{"compound": "Cs2In2As2O", "space_group": "C2/m", "system": "(010) surface, 4.3 Å film", "method": "HSE", "electron affinity [eV]": 1.50}
{"compound": "MgSb2F8", "system": "neutral Sb vacancy in a sheet, 33-atom cell", "method": "r2SCAN+D3(BJ)-ATM", "electron affinity [eV]": 7.60}
{"compound": "BaCa₃Ge₂(110) slab", "space_group": "Pmc2₁", "system": "13.0-Å-thick slab", "method": "HSE", "electron affinity [eV]": 1.95}
{"compound": "InGaSe₃(010) slab", "space_group": "Cc", "system": "17.9-Å-thick slab", "method": "SOGGA", "electron affinity [eV]": 4.67}
{"compound": "W₂SeTe₃", "space_group": "Cm", "system": "atomically thin sheet, 3-layer-thick film", "method": "rVV10", "remark": "doubtful", "electron affinity [eV]": 3.69}
{"compound": "In₅N₃P₂(112̄0) slab", "space_group": "R3m", "system": "5.6-Å-thick slab", "method": "r²SCAN", "electron affinity [eV]": 4.53}
{"compound": "CdZn₄S₂Te₃(010) slab", "space_group": "Cm", "system": "4.2-Å-thick slab", "method": "WC", "electron affinity [eV]": 2.90}
{"compound": "AcFBrI", "system": "V_Ac⁰ defect in a sheet, calculated in a cell of 36 atoms", "method": "HSE", "remark": "doubtful", "electron affinity [eV]": 5.57}
{"compound": "NaBGeO₄(100) slab", "space_group": "I4̄", "system": "12.1-Å-thick slab", "method": "HSE", "electron affinity [eV]": 3.58}
{"compound": "YSc₂N₃(100) slab", "space_group": "Pmmn", "system": "6.5-Å-thick slab", "method": "r²SCAN", "electron affinity [eV]": 1.91}
{"compound": "LaYGeSe(112̄0) slab", "space_group": "R3m", "system": "8.4-Å-thick slab", "method": "r2SCAN+SOC", "electron affinity [eV]": 3.41}
{"compound": "BiSbTe₃", "space_group": "R3m", "system": "atomically thin sheet, 2-layer-thick film", "method": "r2SCAN+D4", "remark": "doubtful", "electron affinity [eV]": 4.28}